Calculated properties

Compound & Symmetry & Case & Method & Remark & Specific surface energy [J/m²] \\
\hline
BiSeI (bismuth selenide iodide) & No. 62 & (010) slab, 6.3-Å-thick slab & DFT-PBE & - & 0.29 \\
FeCo4 & I4/mmm & (110) surface, 3.5 Å film & EAM (force field) & - & 2.04 \\
ordered Cd$_{0.5}$Zn$_{0.5}$Se (11$\bar{2}$0) & No. 160 & 6.1-Å-thick slab & PET-OMAD-S+D3(BJ) (machine-learned potential) & - & 0.60 \\
AuZr$_2$ (100) & No. 139 & 8.3-Å-thick slab & PET-OMAD-S (machine-learned potential) & - & 1.89 \\
orthorhombic platinum monogermanide (100) & - & 8.6-Å-thick slab & MACE-MPA-0 (machine-learned potential) & - & 1.23 \\
alpha-NaFeO2-type HfN$_2$Sr (11$\bar{2}$0) & No. 166 & 8.2-Å-thick slab & PET-MAD-S 1.6 (machine-learned potential) & - & 1.70 \\
CoGePtSi (010) & No. 26 & 6.0-Å-thick slab & PET-OMat-S (machine-learned potential) & - & 1.60 \\
AlInNSb (11$\bar{2}$0) & No. 156 & 5.8-Å-thick slab & PET-OMat-S (machine-learned potential) & - & 0.32 \\
Ba$_3$GaN$_3$ (0001) & No. 176 & 8.5-Å-thick slab & LAK & doubtful: it includes the strain energy of another functional's geometry & 0.41 \\
ordered InP$_{0.5}$As$_{0.5}$ (110) & No. 122 & 8.4-Å-thick slab & DFT (LDA) & doubtful: it includes the strain energy of another functional's geometry & 0.73 \\
SnGe2SeTe2 & P3m1 & (11-20) surface, 4.2 Å film & LAK & doubtful: it includes the strain energy of another functional's geometry & 0.15 \\
ordered In$_{0.75}$Al$_{0.25}$P (11$\bar{2}$0) & No. 156 & 10.2-Å-thick slab & PET-MAD-S 1.6 (machine-learned potential) & - & 0.67 \\